DFT results

## m-HfO2, V(O)–Zr(Hf) pair, charge +1, spin 1/2, on the O site with 3 Hf at a mean 2.08 Å, about C1 symmetry, nucleus: O with 4 Hf at 2.11 to 2.31 Å, 4.39 Å from the atom with the most spin
HSE06 results
¹⁷O A-tensor eigenvalue of smallest magnitude: -7.88 MHz
intermediate-magnitude principal value of the ¹⁷O hyperfine tensor: -8.11 MHz
¹⁷O principal hyperfine coupling constant (largest in magnitude): -20.5 MHz
core-polarization contribution to the ¹⁷O isotropic hyperfine coupling constant: 2.63 MHz

## α-Al2O3 [R-3c], Ca(Al)–C(O) pair, charge 0, spin 1/2, about C1 symmetry, nucleus: O with 1 C at 1.51 Å and 3 Al at 1.86 to 2.20 Å, 1.51 Å from the atom with the most spin
HSE06 results
remark: this charge is never the stable one
¹⁷O A-tensor eigenvalue of smallest magnitude: 2.35 MHz
intermediate-magnitude principal value of the ¹⁷O hyperfine tensor: 4.43 MHz
¹⁷O principal hyperfine coupling constant (largest in magnitude): -28.4 MHz
core-polarization contribution to the ¹⁷O isotropic hyperfine coupling constant: 6.76 MHz